1. Ni8RhIrW2 (space group P-4m2): SG4 (remark: doubtful: it includes the strain energy of another functional's geometry) ΔH_mix relative to WRhNi4 (F-43m) and WIrNi4 (F-43m) 0.487 meV atom⁻¹